Calculated properties

crystal & space group & case & functional & remark & result \\
\hline
ZnCl$_2$(s) & Pna21 & etch reaction ZnCl2(s) + HI(g) → ZnClI(g) + HCl(g) & rev-vdW-DF2//r2SCAN+rVV10 & only r2SCAN+rVV10 has a lab check's verdict & ΔE$_{rxn}$ per atom removed (overall reaction) 1.06 eV \\
amorphous InGaZnO_x (In/Ga/Zn molar ratio 2/1/3) & - & Zn atom (bonded to 4 O; 2.51 Å from the defect) at interstitial H (charge -1; as H on metal; nearest metals In at 1.8 Å, Ga at 1.9 Å, Zn at 2.5 Å, Zn at 3.2 Å and In at 3.3 Å) & r²SCAN & such values missed their lab check; a learned potential made the glass; usually not the lowest form at this charge; includes a lasting rearrangement of the glass & electric quadrupole interaction constant C_Q(⁶⁷Zn) 22.4 MHz; η (EFG) 0.63 \\
I/Si(100)-(2×1) with I-Si-Si-I dimers & - & etch step (*Si)2(*SiI)SiI + NH3(g) → (*Si)2(*SiI)Si(NH2) + HI(g) (NH3 replacing I), periodic slab with a lateral area of 1.18 nm² & HSE06-D3(BJ)//r2SCAN+rVV10 with a CCSD(T) cluster correction & r2SCAN+rVV10 missed its lab check on barriers; a higher saddle may lie on the way; includes the strain of a crowded layer & E$_{act}$ (adsorbed reactants → TS) 0.80 eV; E$_{TS}$ (relative to separated reactants) 0.67 eV; ΔE‡_rev (from an intermediate) 0.74 eV \\
α-quartz germanium oxide & No. 152 & nearest-neighbor Al$_{Ge}$–Al$_{Ge}$ pair, ground-state configuration in each charge state & HSE06 & the supercell may bias an open shell's anisotropy; not checked against measurements & change in defect formation energy at -1.5% volumetric strain under hydrostatic deformation, charge state -1, Fermi level at the VBM 38 meV; change in defect formation energy at +1.5% volumetric strain under hydrostatic deformation, charge state -1, Fermi level at the VBM -42 meV; formation energy at -2% (001) biaxial strain relative to the unstrained crystal, charge state -1, Fermi level at the valence band maximum 82 meV; formation energy at +2% (001) biaxial strain relative to the unstrained crystal, charge state -1, Fermi level at the valence band maximum -125 meV; strain-induced shift in formation energy for the lowest-energy defect orientation, uniaxial stress along [100], -1% strain, q = -1, E$_F$ = E$_{VBM}$ 14 meV; strain-induced shift in formation energy for the lowest-energy defect orientation, uniaxial stress along [100], +1% strain, q = -1, E$_F$ = E$_{VBM}$ -31 meV \\
NH$_2$-functionalized α-cristobalite SiO$_2$(101) (4.9 groups/nm²) & - & surface Si atom (bonded to 3 O, and to O of the adsorbate; 1.5 Å below the adsorbate-free surface's top heavy atom) beside reacted atomic O (turned into H2NO (with NH2 from the slab, on Si)), coverage = 0.61/nm2 & r2SCAN on r2SCAN+rVV10 geometries & one of several forms of this termination; the surface is metastable, as it has a lower form; other products may be lower & Bader atomic charge q(Si) in the electronic ground state 3.22 e; Bader atomic charge q(Si) in the core-hole final state, hole charge counted 3.48 e \\
amorphous Ga-Zn-O with Ga:Zn = 2:1 & - & Zn atom (bonded to 4 O at 1.93 to 2.11 Å), non-defective cell, melt-quench realization 8 & HSE06 on r2SCAN geometries & such values missed their lab check; a learned potential made the glass & electric quadrupole interaction constant C_Q(⁶⁷Zn) 20.8 MHz \\
amorphous Ga-Zn-O with Ga:Zn = 1:1 & - & Ga atom (bonded to 5 O; 3.89 Å from the defect) at an O vacancy (charge 0; the missing O was bonded to 1 Ga and 2 Zn; nearest metals Ga at 1.4 Å, Zn at 1.5 Å, Zn at 1.8 Å, Ga at 3.3 Å and Ga at 3.4 Å) & HSE06 on r2SCAN geometries & such values missed their lab check; a learned potential made the glass & nuclear quadrupole coupling constant C_Q of ⁷¹Ga 18.2 MHz \\
threefold-coordinated Ga atom with one dangling bond and three N neighbours, near the interface between SiO$_2$ and the polar faces of Al$_{0.25}$Ga$_{0.75}$N & - & 0.6 Å into the Al0.25Ga0.75N from interface 1, the metal face, (0001), of Al0.25Ga0.75N against SiO2, total charge 0, reaction: among the atoms of Ga• + H2S, a step that breaks Ga-O and S-H and forms Al-S, Ga-O and O-H & r2SCAN+rVV10 & one path at one site in one model; not checked against measurements & energy of reaction (final minus initial state) -0.16 eV \\
rock-salt MgO with 2 Li for Mg and 2 F for O in 16 formula units & - & lowest arrangement found, stress-free, space group Fmmm & PBEsol & not checked against measurements & lowest zone-centre optical mode frequency (32-atom cell, LO–TO splitting neglected) 225 cm⁻¹; frequency of the hardest optical Γ mode in the 32-atom cell with no LO-TO correction 591 cm⁻¹ \\
bare, unpassivated (110) InAs & - & C atom (in C2H6N; bonded to 3 H and N; one of 2 alike) of the adsorbed product of the step SiMe3(NMe2) → SiMe3* + NMe2*, coverage = 0.64/nm2 & r2SCAN on r2SCAN+rVV10 geometries & the product may have lower forms & Bader atomic charge q(C) in the electronic ground state 0.35 e; Bader atomic charge q(C) in the core-hole final state, hole charge counted -0.77 e; adsorbate Bader electron gain in the core-hole state (overstates charge transfer) 0.22 \\
α-AlF$_3$(01-12) with an added AlF$_3$ monomer & - & ligand transfer F* + SiI(CH3)3 → I* + SiF(CH3)3, which hands I to the added Al atom (originally bonded to 5 F), lateral cell area of 1.92 nm² & rev-vdW-DF2//r2SCAN+rVV10 & not checked against measurements; the product has a lower form & energy change of reaction, separated reactants to products after desorption 0.73 eV; energy to desorb the gaseous product 1.30 eV \\
H$_3$PO$_4$-induced splitting of Zr(OH)$_3$-OZr(OH)$_3$ (ZrO$_2$ model cluster) at its Zr–O bond under aqueous conditions & - & extra explicit waters: 2, etchant: 1 M, path: new group binds to the metal first & r2SCAN-D4/SMD//B3LYP-D4 & this method missed its lab check; includes the metal's uptake of water; the metal may hold too few waters; forms with a further bridge, which can be much lower, were left out & G$_{rel}$ of the reactant complex (RC) at 25 °C, with the infinitely separated reactants set to zero -76.9 kJ mol⁻¹; G(TS1) − G(separated reactants) for Zr–O formation at 25 °C -69.3 kJ mol⁻¹; relative Gibbs energy of intermediate 1 (bond intact, new group other than H2O on the metal center, 25 °C, separated reactants = 0) -105.3 kJ mol⁻¹; G$_{rel}$ of the 2nd TS (H transfer, 25 °C, reference: reactants at infinite separation) -94.4 kJ mol⁻¹; Gibbs free energy of the second intermediate (bond intact, new non-water ligand on the metal) relative to the separated reactants at 25 °C -112.4 kJ mol⁻¹; Gibbs energy ΔG of transition state 3 (zirconium–oxygen bond formation) at 25 °C with respect to the reactants at infinite separation -111.6 kJ mol⁻¹ \\
ruthenium monosilicide (RuSi) & No. 221 & (110)[001] shear with a fixed superimposed hydrostatic pressure of 4 GPa, other stresses relaxed to their hydrostatic values, stress and strain in excess of the hydrostatic preload & PBEsol & not checked against measurements; in r2SCAN an instability sets in before the peak & ideal shear strength (ISS) taken as the first peak in true stress 18.6 GPa; critical engineering shear strain at the stress peak 28 % \\
tert-butylacetylene dicobalt hexacarbonyl on bare Ta(110) & - & molecular adsorbate, areal density 0.81 nm⁻² & r2SCAN+rVV10 & partly dissociated, with a bond stretched by over 18%; at best metastable, as a reacted form is lower in r2SCAN+rVV10 & min. d(Co–Ta), adsorbate Co to surface Ta 2.65 Å; min. d(C–Ta), adsorbate C to surface Ta 2.10 Å; min. d(O–Ta), adsorbate O to surface Ta 2.10 Å; maximum adsorption-induced Co–C bond length change 1.049 Å; maximum adsorption-induced C–O bond length change 0.261 Å; largest change in Co-Co bond length on adsorption 0.247 Å \\
P21/c monoclinic phase of Hf$_{0.5}$Zr$_{0.5}$O$_2$ with Na dopants at 6.25% of cation sites and charge-neutralizing O vacancies at 4.69% of sites & - & stress-free, Hf$_{15}$Zr$_{15}$Na$_2$O$_{61}$ SQS supercell, one configuration & r2SCAN+rVV10 & - & tr(ε^S)/3 (static, relative) 17.5; smallest principal component of the clamped static dielectric tensor 15.0; intermediate principal value of the clamped static dielectric tensor 18.4; largest principal static dielectric constant at fixed strain 19.2 \\
(2×2)-O_fcc/Ir(111) at θ_O = 0.25 & - & Si atom (bonded to F and 3 C) of intact adsorbed SiMe3F, coverage = 0.98/nm2 & r2SCAN+rVV10 & - & bond length d(Si-F) 1.65 Å; bond length d(Si-C) 1.85 Å; height h above the top non-H atom of the adsorbate-free slab 2.6 Å \\